compound, system, theory, remark, (+4/+2) charge transition level above the a-In3GaZn2O8 VBM [eV]
near-interfacial C_i defect in an a-HfO2/a-In3GaZn2O8 stack, "0.9 Å into the amorphous In3GaZn2O8 from interface 2, bonded to 3 O at charge +4, bonded to 1 In + 2 O at charge +2", HISS, one site in one model; one charge is only metastable; the glass itself may hold the carrier; includes a wider rearrangement of the stack; not converged with the cell's size; its depth differs with its charge; the same calculation in HSE06 missed its lab check, 3.64